crystal & symmetry & case & theory & remark & result \\
\hline
CsLiHgSe2 & Cmme, no. 67 & point defect In_Hg, 1 in every 6 substituted & HSE06 & - & theoretical widest gap near the Fermi level 1.874 eV; theoretical gap between filled and empty levels 0.000 eV \\
Mn2CoAl & F-43m, no. 216 & point defect Cd_Al, 1 in every 8 substituted & PBEsol & doubtful & theoretical gap between filled and empty levels 0.000 eV \\